Simulation summary

When In-site Cd (Cd_In) in monoclinic CuIn2Bi2 (space group C2/c) (on 1 of 12 sublattice sites) is calculated with PBEsol, the lattice constant a is 6.449 Å, the lattice constant b is 12.06 Å, the lattice constant c is 6.333 Å, the mean distance from the doped site to its 9 nearest neighbours is 3.110 Å and the change in volume per atom is -0.396 %.
When hexagonal Co13Pt3 (space group P-6m2) is calculated with PBEsol, the lattice constant a is 5.081 Å and the lattice constant c is 8.166 Å.
We ran r2SCAN on orthorhombic Li2FeBr4 (space group Cmmm) and found that its lattice constant a is 7.744 Å, its lattice constant b is 11.02 Å and its lattice constant c is 3.816 Å.
When rhombohedral SrAu2Cu (space group R-3m) is calculated with r2SCAN, the lattice constant a is 4.456 Å, the lattice constant c is 15.81 Å, the density is 9.986 g/cm³, the mean distance to the nearest neighbour is 2.797 Å and the shortest distance between two atoms is 2.645 Å.
When tetragonal SrZn2AlSi (space group I4mm) is calculated with r2SCAN, the lattice constant a is 4.290 Å, the lattice constant c is 10.77 Å, the density is 4.582 g/cm³, the mean distance to the nearest neighbour is 2.688 Å and the shortest distance between two atoms is 2.520 Å.
We ran PBEsol on a (110) slab of Ti4AgZn (approximately 8 Å thick) and found that its lattice constant a is 4.161 Å, its lattice constant b is 11.19 Å, its mean distance to the nearest neighbour is 2.717 Å and its height between the outermost atoms is 6.357 Å.
Experimentally, NbSe2 (R3m) has a = 3.45, c = 18.88 Å (3R, phase reported at Nb excess x about 0.11). When 3R-niobium diselenide (space group R3m) is calculated with r2SCAN+D3(BJ), the lattice constant a is 3.459 Å and the lattice constant c is 19.14 Å.
We ran r2SCAN+D3(BJ) on Cd substituting for In in InSiTe3 (space group P-31m) (1 in 6) and found that its lattice constant a is 7.055 Å, its lattice constant c is 7.203 Å, its mean distance from the doped site to its 6 nearest neighbours is 3.032 Å and its change in volume per atom is -0.653 %.
When tetragonal ordered Ba0.5Sr0.125Ca0.375 (space group P4/mmm) is calculated with r2SCAN, the lattice constant a is 6.824 Å and the lattice constant c is 9.637 Å.
We ran r2SCAN on Ti-site Sc (Sc_Ti) in tetragonal ordered Hf0.5Ti0.5Zn (space group P4/mmm) (on 1 of 8 sublattice sites) and found that its lattice constant a is 3.211 Å, its lattice constant c is 6.435 Å, its mean distance from the doped site to its 8 nearest neighbours is 2.748 Å and its change in volume per atom is 1.116 %.
When S-site Ga (Ga_S) in orthorhombic indium monosulfide (on 1 of 16 sublattice sites) is calculated with PBEsol, the lattice constant a is 3.927 Å, the lattice constant b is 11.44 Å, the lattice constant c is 3.922 Å, the mean distance from the doped site to its 3 nearest neighbours is 2.728 Å and the change in volume per atom is -4.498 %.
When triclinic V9Se8 (space group P1) is calculated with PBEsol, the lattice constant a is 6.616 Å, the lattice constant b is 6.645 Å, the lattice constant c is 6.662 Å, the density is 6.592 g/cm³, the mean distance to the nearest neighbour is 2.451 Å and the mean distance from Se to its 5 nearest neighbours is 2.488 Å.